Relaxed structures from a DFT study of interstitial H near the interface of SiO2 on Si(001)

They can include metastable forms and reference structures, such as a clean host or a free molecule. Learned potentials proposed many of the starting structures, and made any amorphous part.

A periodic cell (H7O86Si166, net moment 1 μB), relaxed in r2SCAN:
259
Lattice="12.1738 0 0 0 12.1738 0 -0.3008 0.1299 29.8115" pbc="T T T"
O 5.977 6.069 0.096
Si 9.359 11.247 0.12
O 3.808 1.389 0.205
Si 2.46 8.947 0.411
Si 2.26 0.922 0.546
O 10.418 10.086 0.479
Si 4.489 5.554 0.639
Si 11.729 7.676 0.633
Si 7.114 10.567 0.634
Si 5.285 1.921 0.7
Si 11.909 3.906 0.731
Si 7.462 6.616 0.678
Si 9.56 3.284 0.892
O 9.884 0.307 1.009
Si 2.322 10.981 1.684
Si 3.52 7.338 1.826
Si 6.112 0.081 1.927
Si 7.203 8.589 1.934
Si 10.909 9.429 1.926
Si 1.117 2.434 1.952
Si 8.415 4.963 2.038
Si 12.103 5.866 1.98
Si 4.821 3.737 2.069
Si 9.662 1.396 2.218
Si 4.172 11.56 3.148
Si 5.325 8.008 3.243
Si 0.514 10.417 3.166
Si 2.92 3.14 3.316
Si 1.764 6.64 3.258
Si 9.04 9.092 3.332
Si 7.806 0.689 3.434
Si 6.642 4.284 3.411
Si 10.25 5.554 3.387
Si 11.581 1.784 3.451
Si 1.125 8.549 4.544
Si 3.545 1.22 4.565
Si 5.992 6.179 4.645
Si 4.751 9.803 4.632
Si 10.878 3.679 4.697
Si 2.364 4.917 4.723
Si 8.441 10.962 4.671
Si 12.124 12.11 4.724
Si 7.204 2.482 4.79
Si 9.652 7.343 4.76
Si 1.778 0.611 6.02
Si 5.332 1.833 6.023
Si 4.2 5.529 6.04
Si 11.522 7.971 6.02
Si 2.929 9.156 5.975
Si 6.594 10.368 6.013
Si 10.26 11.557 6.05
Si 9.064 3.073 6.08
Si 0.522 4.306 6.05
Si 7.8 6.735 6.061
Si 9.668 1.23 7.4
Si 1.143 2.456 7.371
Si 4.775 3.676 7.38
Si 8.428 4.904 7.414
Si -0.073 6.138 7.391
Si 3.566 7.354 7.376
Si 7.203 8.56 7.409
Si 10.879 9.755 7.42
Si 2.357 10.967 7.379
Si 5.986 12.194 7.379
Si 7.822 0.637 8.737
Si 11.492 1.859 8.746
Si 2.957 3.077 8.743
Si 10.271 5.521 8.749
Si 1.752 6.727 8.749
Si 4.17 11.577 8.748
Si 6.598 4.273 8.757
Si 5.386 7.938 8.767
Si 9.041 9.144 8.773
Si 0.531 10.393 8.759
Si -0.075 0.054 10.118
Si 3.562 1.248 10.102
Si 7.231 2.46 10.115
Si 10.897 3.696 10.11
Si 2.372 4.9 10.115
Si 5.984 6.093 10.134
Si 9.636 7.303 10.135
Si 1.124 8.548 10.098
Si 4.78 9.766 10.116
Si 8.437 10.996 10.105
Si 1.745 0.655 11.486
Si 5.392 1.856 11.453
Si 9.061 3.098 11.463
Si 0.569 4.273 11.473
Si 4.168 5.496 11.523
Si 7.812 6.676 11.505
Si 11.478 7.922 11.456
Si 2.949 9.138 11.451
Si 6.603 10.4 11.456
Si 10.262 11.626 11.457
Si 5.998 0.055 12.825
Si 9.685 1.298 12.822
Si -0.029 6.101 12.809
Si 7.177 8.547 12.775
Si 10.84 9.764 12.769
Si 2.33 10.958 12.779
Si 1.188 2.478 12.893
Si 4.806 3.649 12.86
Si 8.445 4.861 12.917
Si 3.531 7.345 12.862
Si 8.974 9.215 14.099
Si 0.499 10.314 14.112
Si 4.144 11.566 14.132
Si 7.83 0.752 14.161
Si 11.504 1.89 14.22
Si 10.364 5.485 14.182
Si 5.373 7.992 14.175
Si 3.05 3.001 14.294
Si 6.586 4.232 14.301
Si 1.735 6.694 14.265
Si 9.739 7.413 15.38
Si 8.38 11.075 15.436
Si -0.091 12.147 15.435
Si 5.946 6.178 15.52
Si 3.596 1.103 15.643
Si 10.937 3.696 15.649
Si 2.488 4.877 15.601
Si 1.072 8.539 15.593
Si 4.777 9.8 15.55
Si 7.157 2.385 15.759
Si 7.985 6.517 16.558
Si 10.284 11.438 16.729
Si 1.782 0.107 16.821
Si 2.857 9.377 16.841
Si 6.448 10.938 16.761
Si 8.911 3.515 16.893
Si 11.24 8.465 16.861
Si 5.549 1.046 17.015
Si 0.681 4.326 16.95
Si 4.279 5.53 17.024
O 8.331 5.05 17.158
O 10.713 9.946 17.283
O 2.328 10.83 17.37
O 0.371 5.793 17.613
H 4.797 4.329 17.746
H 10.03 0.134 17.909
O 8.079 7.591 18.054
O 1.257 0.79 18.207
O 1.05 3.388 18.245
O 3.155 8.461 18.191
O 6.926 10.123 18.156
O 9.234 3.072 18.443
H 9.008 7.625 18.378
O 11.124 7.781 18.369
Si 4.161 7.263 18.63
Si 11.668 6.332 18.848
O 5.657 7.921 18.834
Si 7.04 8.704 18.872
O 10.346 5.441 19.042
Si 1.592 2.105 19.065
Si 4.619 1.348 19.213
O 3.204 2.189 19.259
Si 9.661 4.099 19.626
O 4.348 12.021 19.821
O 3.761 6.756 20.139
O 5.631 2.141 20.206
O 0.405 6.408 20.157
O 7.842 8.819 20.253
O 0.804 1.971 20.477
O 10.767 3.389 20.522
O 8.387 4.597 20.456
H 2.136 11.017 20.577
O 6.085 5.721 20.812
O 8.009 1.477 21.092
H 2.408 8 21.092
O 8.724 11.15 21.146
Si 3.463 11.395 21.055
O 10.605 0.858 21.165
Si 11.556 2.18 21.214
Si 4.723 6.364 21.405
Si 6.553 2.026 21.529
Si 7.269 4.91 21.555
Si 8.122 9.723 21.591
Si 9.117 0.45 21.671
Si 0.534 6.975 21.665
O 4.2 10.09 21.676
O 1.732 8.05 21.775
O 11.316 7.692 22.049
O 3.344 0.348 22.212
O 6.719 3.51 22.157
O 5.094 7.71 22.208
O 4.001 5.25 22.316
O 6.707 9.853 22.333
O 5.86 1.061 22.641
O 0.758 5.695 22.628
O 9.18 9.034 22.567
Si 5.223 9.271 22.609
O 11.793 2.642 22.745
O 7.789 5.842 22.773
Si 4.333 1.135 23.215
O 3.9 2.686 23.159
O 9.964 4.554 23.199
Si 10.4 8.241 23.249
O 9.021 0.538 23.284
Si 3.871 4.233 23.575
Si 11.003 3.507 23.865
Si 8.965 5.639 23.871
O 9.766 7.019 24.109
Si 1.068 5.322 24.167
O 11.296 9.154 24.24
O 4.966 9.436 24.203
O 2.443 4.506 24.263
O 11.294 0.229 24.468
Si 9.848 0.931 24.61
O 4.242 0.455 24.686
O -0.098 4.344 24.736
O 5.038 4.515 24.665
O 10.103 2.519 24.767
O 1.142 6.684 25.015
O 1.696 11.986 24.97
O 4.798 7.052 25.121
O 8.392 5.102 25.27
Si 5.429 8.503 25.457
O 7.057 8.494 25.591
Si 0.22 12.157 25.616
Si 3.086 12.274 25.768
O 9.059 0.441 25.904
Si 4.94 5.619 25.851
Si 11.177 9.381 25.854
O 9.581 9.422 26.093
O -0.249 10.755 26.317
Si 1.121 7.38 26.476
O 2.261 8.527 26.496
O 0.313 1.324 26.561
O 11.864 8.133 26.642
Si 8.064 9.261 26.619
O 2.907 1.394 26.733
Si 7.744 5.069 26.747
O 6.278 5.747 26.734
O 3.322 11.002 26.729
O 3.668 5.245 26.75
O 7.446 10.747 26.807
O 4.818 8.964 26.886
O 7.443 3.548 27.18
Si 8.266 12.089 27.191
Si 3.324 9.477 27.262
Si 1.555 1.928 27.463
O 1.748 3.548 27.61
O 1.383 6.204 27.576
O 7.257 1.032 27.754
Si 2.476 5.005 27.808
O 8.726 5.871 27.758
O 8.159 8.462 28.015
Si 7.274 2.512 28.405
O 9.314 11.718 28.361
Si 8.734 7.148 28.796
O 3.016 9.381 28.846
O 1.265 1.207 28.884
H -0.164 4.273 29.133
O 5.88 2.61 29.237
H 6.034 10.484 29.196
O 8.554 2.794 29.341
O 3.164 5.16 29.265
O 10.266 7.426 29.314
O 0.667 8.454 29.806

A periodic cell (H7O86Si166, net moment 1 μB), relaxed in r2SCAN:
259
Lattice="12.1738 0 0 0 12.1738 0 -0.3008 0.1299 29.8115" pbc="T T T"
O 5.985 6.072 0.095
Si 9.366 11.253 0.105
O 3.814 1.391 0.199
Si 2.47 8.95 0.414
Si 2.266 0.926 0.545
O 10.426 10.094 0.47
Si 4.499 5.556 0.644
Si 11.739 7.681 0.631
Si 7.122 10.57 0.625
Si 5.292 1.92 0.695
Si 11.916 3.909 0.731
Si 7.469 6.62 0.679
Si 9.567 3.288 0.888
O 9.886 0.317 0.991
Si 2.329 10.984 1.682
Si 3.527 7.34 1.828
Si 6.119 0.081 1.922
Si 7.21 8.594 1.93
Si 10.916 9.436 1.919
Si 1.124 2.437 1.952
Si 8.422 4.966 2.035
Si 12.11 5.87 1.979
Si 4.83 3.736 2.068
Si 9.668 1.396 2.209
Si 4.18 11.561 3.146
Si 5.334 8.011 3.241
Si 0.52 10.419 3.163
Si 2.928 3.141 3.315
Si 1.771 6.641 3.258
Si 9.048 9.095 3.327
Si 7.814 0.689 3.429
Si 11.586 1.783 3.446
Si 6.651 4.284 3.409
Si 10.258 5.555 3.385
Si 1.13 8.55 4.541
Si 3.552 1.22 4.563
Si 5.999 6.179 4.642
Si 4.758 9.805 4.63
Si 10.884 3.678 4.694
Si 2.371 4.918 4.722
Si 8.448 10.962 4.668
Si -0.044 12.111 4.723
Si 7.213 2.481 4.787
Si 9.658 7.344 4.757
Si 1.786 0.61 6.018
Si 5.34 1.832 6.021
Si 0.528 4.305 6.048
Si 4.208 5.529 6.038
Si 11.528 7.971 6.018
Si 2.936 9.155 5.973
Si 6.601 10.367 6.011
Si 10.266 11.557 6.049
Si 9.071 3.071 6.079
Si 7.807 6.733 6.058
Si 9.672 1.228 7.4
Si 1.149 2.454 7.369
Si 4.781 3.676 7.377
Si 8.434 4.902 7.412
Si -0.067 6.136 7.389
Si 3.572 7.354 7.375
Si 7.208 8.556 7.405
Si 10.884 9.754 7.419
Si 2.364 10.966 7.377
Si 5.993 12.193 7.376
Si 7.825 0.636 8.739
Si 11.499 1.856 8.745
Si 2.963 3.077 8.741
Si 10.276 5.519 8.747
Si 1.759 6.725 8.746
Si 4.179 11.572 8.746
Si 6.603 4.27 8.755
Si 5.392 7.935 8.766
Si 9.044 9.138 8.769
Si 0.539 10.392 8.758
Si -0.067 0.051 10.117
Si 3.57 1.245 10.094
Si 7.231 2.459 10.118
Si 10.902 3.693 10.107
Si 2.376 4.899 10.114
Si 5.987 6.089 10.134
Si 9.64 7.3 10.135
Si 1.132 8.547 10.096
Si 4.788 9.762 10.118
Si 8.436 10.987 10.099
Si 10.262 11.614 11.444
Si 1.758 0.655 11.481
Si 5.392 1.85 11.457
Si 9.065 3.1 11.461
Si 0.571 4.272 11.472
Si 4.173 5.489 11.524
Si 7.815 6.672 11.505
Si 11.485 7.92 11.452
Si 2.957 9.134 11.451
Si 6.611 10.391 11.464
Si 9.68 1.283 12.801
Si -0.032 6.099 12.808
Si 7.188 8.538 12.786
Si 10.845 9.76 12.764
Si 2.343 10.959 12.775
Si 5.999 12.223 12.829
Si 1.202 2.479 12.889
Si 4.801 3.639 12.868
Si 8.445 4.86 12.92
Si 3.541 7.339 12.861
Si 8.996 9.199 14.109
Si 0.506 10.322 14.097
Si 4.149 11.555 14.143
Si 7.836 0.745 14.157
Si 11.507 1.86 14.179
Si 10.357 5.507 14.188
Si 5.383 7.968 14.181
Si 3.046 3.008 14.321
Si 6.584 4.219 14.299
Si 1.735 6.694 14.256
Si 9.718 7.408 15.438
Si 8.385 11.066 15.424
Si -0.085 12.147 15.432
Si 5.967 6.152 15.524
Si 10.928 3.661 15.579
Si 2.481 4.903 15.628
Si 1.071 8.546 15.567
Si 4.787 9.779 15.555
Si 3.602 1.095 15.658
Si 7.154 2.371 15.762
Si 7.953 6.564 16.655
Si 10.282 11.446 16.719
Si 1.785 0.086 16.828
Si 8.921 3.525 16.845
Si 2.855 9.353 16.831
Si 6.477 10.883 16.774
Si 0.646 4.252 16.897
Si 11.257 8.491 16.864
Si 5.565 1.009 17.023
Si 4.293 5.55 17.047
O 8.385 5.057 17.163
O 10.732 9.968 17.288
O 2.333 10.808 17.361
O 0.154 5.632 17.646
H 4.782 4.334 17.766
H 10.024 0.156 17.89
O 7.969 7.444 18.076
O 6.99 10.04 18.119
O 1.263 0.729 18.241
O 1.061 3.318 18.172
O 3.111 8.43 18.184
O 9.31 3.123 18.417
O 11.345 7.87 18.409
Si 4.168 7.289 18.665
Si 7.097 8.6 18.839
H 9.402 6.299 18.92
Si 11.711 6.402 18.873
Si 1.598 2.075 19.044
O 5.598 8.011 18.967
Si 4.622 1.342 19.208
O 3.203 2.175 19.248
O 10.144 5.695 19.171
Si 9.589 4.1 19.649
O 4.359 12.024 19.837
O 5.604 2.166 20.213
O 0.358 6.27 20.214
O 3.708 6.749 20.159
O 7.885 8.799 20.237
O 0.792 2.024 20.454
O 10.843 3.569 20.455
O 8.311 4.556 20.462
H 2.14 11.016 20.57
O 6.03 5.699 20.82
O 10.548 0.997 21.073
O 7.976 1.511 21.083
H 2.398 7.917 21.068
O 8.728 11.184 21.092
Si 3.461 11.396 21.059
Si 11.546 2.277 21.165
Si 4.682 6.373 21.419
Si 6.515 2.029 21.537
Si 8.137 9.739 21.534
Si 9.103 0.484 21.625
Si 7.2 4.903 21.584
Si 0.514 6.941 21.692
O 1.684 8.044 21.705
O 4.194 10.1 21.695
O 11.292 7.654 22.055
O 3.32 0.353 22.215
O 6.68 3.504 22.195
O 5.087 7.715 22.209
O 6.723 9.861 22.291
O 3.966 5.27 22.354
O 9.213 9.104 22.54
O 5.841 1.046 22.639
Si 5.245 9.28 22.594
O 11.753 2.71 22.703
O 0.772 5.688 22.669
O 7.756 5.852 22.764
O 9.05 0.541 23.238
Si 4.315 1.132 23.218
O 3.9 2.689 23.162
O 9.946 4.601 23.197
Si 10.385 8.265 23.239
Si 3.855 4.231 23.598
Si 10.972 3.538 23.858
Si 8.931 5.673 23.872
O 9.707 7.066 24.1
Si 1.064 5.307 24.209
O 11.31 9.147 24.234
O 5.005 9.447 24.192
O 2.425 4.469 24.299
O 11.31 0.263 24.45
Si 9.85 0.937 24.581
O 4.239 0.457 24.69
O 10.071 2.532 24.733
O 5.024 4.518 24.685
O -0.127 4.345 24.753
O 1.698 11.996 24.972
O 1.146 6.669 25.05
O 4.806 7.062 25.114
O 8.364 5.124 25.265
Si 5.443 8.511 25.451
O 7.069 8.487 25.598
Si 0.221 12.176 25.611
Si 11.182 9.389 25.846
Si 3.085 12.28 25.776
O 9.062 0.432 25.87
Si 4.931 5.635 25.86
O 9.586 9.427 26.079
O -0.257 10.771 26.301
Si 1.122 7.387 26.502
O 2.267 8.529 26.506
O 0.313 1.339 26.56
O 11.868 8.149 26.646
Si 8.074 9.266 26.617
O 2.907 1.402 26.736
O 3.319 11.007 26.736
Si 7.733 5.085 26.752
O 3.648 5.283 26.753
O 6.263 5.757 26.752
O 7.452 10.753 26.795
O 4.825 8.975 26.875
O 7.443 3.562 27.178
Si 8.277 12.095 27.171
Si 3.333 9.481 27.266
Si 1.555 1.939 27.466
O 1.749 3.56 27.609
O 1.373 6.218 27.61
O 7.274 1.044 27.73
O 8.726 5.888 27.749
Si 2.471 5.017 27.823
O 8.175 8.479 28.02
O 9.323 11.723 28.343
Si 7.282 2.518 28.398
Si 8.742 7.159 28.797
O 1.266 1.215 28.884
O 3.032 9.38 28.85
H -0.159 4.274 29.132
O 5.888 2.603 29.23
H 6.039 10.486 29.189
O 8.562 2.802 29.333
O 3.173 5.157 29.272
O 10.276 7.428 29.31
O 0.677 8.458 29.802

A periodic cell (H7O86Si166, charge -1), relaxed in r2SCAN:
259
Lattice="12.1738 0 0 0 12.1738 0 -0.3008 0.1299 29.8115" pbc="T T T"
O 0.98 8.338 0.007
O 5.984 6.088 0.118
Si 9.375 11.268 0.105
O 3.816 1.389 0.225
Si 2.477 8.964 0.391
Si 2.261 0.935 0.534
O 10.426 10.102 0.479
Si 4.492 5.567 0.643
Si 11.745 7.694 0.645
Si 7.128 10.581 0.628
Si 5.291 1.92 0.72
Si 11.915 3.921 0.727
Si 7.462 6.646 0.705
Si 9.567 3.295 0.893
O 9.893 0.316 1.017
Si 2.331 10.992 1.673
Si 3.529 7.357 1.823
Si 6.122 0.082 1.935
Si 1.12 2.445 1.946
Si 10.917 9.449 1.926
Si 8.421 4.975 2.039
Si 12.113 5.877 1.984
Si 7.205 8.614 1.951
Si 4.827 3.747 2.074
Si 9.672 1.407 2.222
Si 4.178 11.564 3.147
Si 5.329 8.022 3.249
Si 0.526 10.427 3.162
Si 2.925 3.148 3.314
Si 1.777 6.649 3.258
Si 9.053 9.103 3.335
Si 7.817 0.695 3.437
Si 6.652 4.289 3.412
Si 10.259 5.56 3.388
Si 11.592 1.792 3.45
Si 1.131 8.556 4.54
Si 3.554 1.227 4.558
Si 6.001 6.185 4.641
Si 4.753 9.812 4.635
Si 10.886 3.685 4.696
Si 2.373 4.924 4.721
Si 8.454 10.969 4.672
Si -0.037 12.118 4.721
Si 7.215 2.487 4.79
Si 9.661 7.348 4.76
Si 1.792 0.616 6.015
Si 5.342 1.836 6.018
Si 0.531 4.311 6.048
Si 4.211 5.53 6.037
Si 11.532 7.974 6.018
Si 2.933 9.16 5.973
Si 6.604 10.371 6.008
Si 10.274 11.561 6.047
Si 9.075 3.075 6.08
Si 7.809 6.737 6.058
Si 9.68 1.23 7.399
Si 1.154 2.457 7.368
Si 4.786 3.677 7.378
Si 8.438 4.905 7.413
Si -0.064 6.139 7.392
Si 3.572 7.355 7.373
Si 7.21 8.56 7.405
Si 10.888 9.758 7.416
Si 2.367 10.972 7.376
Si 5.998 12.195 7.374
Si 7.832 0.635 8.732
Si 11.507 1.855 8.743
Si 2.969 3.076 8.738
Si 10.28 5.522 8.748
Si 1.764 6.727 8.747
Si 0.543 10.399 8.75
Si 4.187 11.569 8.739
Si 6.609 4.269 8.756
Si 5.392 7.936 8.762
Si 9.049 9.142 8.765
Si -0.064 0.048 10.117
Si 3.578 1.237 10.083
Si 7.239 2.453 10.112
Si 10.908 3.69 10.103
Si 2.385 4.896 10.108
Si 5.99 6.091 10.126
Si 9.644 7.307 10.131
Si 1.139 8.558 10.083
Si 4.793 9.763 10.111
Si 8.441 10.989 10.097
Si 5.399 1.837 11.448
Si 11.493 7.939 11.439
Si 2.96 9.139 11.444
Si 1.769 0.646 11.473
Si 9.072 3.093 11.459
Si 0.582 4.27 11.465
Si 4.179 5.486 11.522
Si 7.818 6.674 11.498
Si 6.615 10.385 11.458
Si 10.266 11.612 11.451
Si 9.685 1.279 12.809
Si -0.014 6.116 12.775
Si 3.547 7.348 12.849
Si 7.196 8.539 12.787
Si 10.841 9.759 12.777
Si 2.341 10.953 12.784
Si 6 12.208 12.825
Si 1.215 2.466 12.873
Si 4.817 3.628 12.857
Si 8.446 4.858 12.9
Si 10.37 5.522 14.123
Si 8.996 9.177 14.127
Si 0.506 10.315 14.111
Si 4.151 11.547 14.149
Si 7.833 0.726 14.151
Si 11.524 1.873 14.168
Si 1.747 6.7 14.232
Si 5.388 7.966 14.172
Si 3.057 3.005 14.299
Si 6.597 4.198 14.282
Si 9.725 7.369 15.428
Si 8.38 11.053 15.436
Si -0.092 12.151 15.436
Si 10.959 3.714 15.51
Si 5.995 6.142 15.487
Si 2.498 4.905 15.59
Si 1.053 8.522 15.572
Si 4.789 9.77 15.561
Si 3.603 1.093 15.657
Si 7.193 2.363 15.747
Si 7.971 6.514 16.657
Si 10.289 11.413 16.737
Si 1.782 0.086 16.839
Si 9.014 3.485 16.819
Si 2.843 9.325 16.825
Si 6.463 10.908 16.797
Si 0.652 4.322 16.872
Si 11.245 8.413 16.901
Si 5.56 1.052 17.028
O 8.28 4.957 17.032
Si 4.313 5.552 17.001
O 10.752 9.925 17.243
O 2.332 10.793 17.324
O 0.324 5.729 17.609
H 4.788 4.313 17.688
H 10.041 0.104 17.917
O 7.87 7.536 17.928
O 1.081 3.283 18.044
O 9.623 3.018 18.218
O 3.087 8.391 18.163
O 6.95 10.099 18.155
O 1.273 0.709 18.253
O 11.281 7.777 18.398
Si 4.171 7.27 18.649
O 10.192 5.383 18.83
Si 11.527 6.229 18.82
Si 7.068 8.617 18.815
O 5.557 8.059 18.944
Si 1.543 2.097 19.027
Si 4.595 1.39 19.232
O 3.156 2.19 19.269
H 7.914 3.673 19.46
Si 9.339 4.14 19.59
O 4.349 12.046 19.808
O 3.761 6.679 20.129
O 5.577 2.202 20.232
O 0.191 6.168 20.19
O 7.848 8.772 20.217
O 0.662 2.108 20.377
O 10.456 3.385 20.535
H 2.134 11.088 20.616
O 8.763 5.235 20.804
O 6.16 5.822 20.869
H 2.369 7.746 20.942
O 7.966 1.392 21.029
O 10.585 0.84 21.127
Si 11.396 2.263 21.123
O 8.746 11.1 21.113
Si 3.476 11.448 21.064
Si 4.75 6.376 21.409
Si 6.605 2.122 21.484
O 1.649 7.956 21.548
Si 8.129 9.671 21.533
Si 9.104 0.412 21.621
Si 7.418 5.112 21.626
Si 0.456 6.869 21.611
O 4.199 10.157 21.712
O 6.922 3.603 22.027
O 11.316 7.647 22.112
O 3.4 0.428 22.199
O 5.002 7.745 22.218
O 4.046 5.257 22.336
O 6.718 9.828 22.298
O 0.785 5.653 22.631
O 9.175 9.015 22.556
Si 5.227 9.294 22.594
O 5.905 1.231 22.673
O 11.706 2.693 22.665
O 7.646 5.898 23.049
O 9.015 0.516 23.245
Si 4.376 1.209 23.216
O 3.865 2.734 23.226
O 9.955 4.652 23.288
Si 10.389 8.248 23.266
Si 3.892 4.283 23.613
Si 10.976 3.534 23.833
Si 8.949 5.705 23.982
Si 1.063 5.314 24.172
O 9.75 7.091 24.209
O 11.285 9.197 24.242
O 5.001 9.466 24.202
O 2.49 4.6 24.337
O 11.296 0.254 24.453
Si 9.836 0.94 24.559
O 4.272 0.481 24.676
O 10.076 2.526 24.727
O -0.063 4.282 24.724
O 5.071 4.533 24.707
O 1.708 12.035 24.942
O 1.067 6.686 25.02
O 4.822 7.077 25.14
O 8.501 5.124 25.415
Si 5.454 8.532 25.448
O 7.08 8.514 25.604
Si 0.23 12.194 25.589
Si 3.102 0.128 25.737
Si 11.194 9.42 25.849
O 9.056 0.445 25.874
Si 4.977 5.65 25.873
O 9.605 9.472 26.139
O -0.22 10.793 26.307
Si 1.115 7.396 26.464
O 2.28 8.525 26.471
O 0.328 1.353 26.551
Si 8.085 9.275 26.628
O 2.926 1.41 26.727
O 11.881 8.184 26.664
O 3.31 11.02 26.701
Si 7.758 5.083 26.823
O 3.716 5.286 26.799
O 6.309 5.793 26.769
O 7.457 10.755 26.842
O 4.833 8.999 26.878
O 7.408 3.563 27.224
Si 3.329 9.495 27.229
Si 8.287 12.104 27.172
Si 1.573 1.952 27.442
O 1.773 3.572 27.61
O 1.398 6.23 27.578
O 7.272 1.034 27.759
Si 2.492 5.033 27.808
O 8.716 5.835 27.897
O 8.172 8.458 28.021
Si 7.277 2.505 28.42
O 9.338 11.754 28.356
Si 8.739 7.171 28.839
O 3.013 9.399 28.821
O 1.28 1.237 28.873
H -0.154 4.286 29.13
H 6.033 10.49 29.203
O 5.892 2.595 29.267
O 3.153 5.176 29.288
O 10.275 7.447 29.343
O 8.563 2.783 29.357
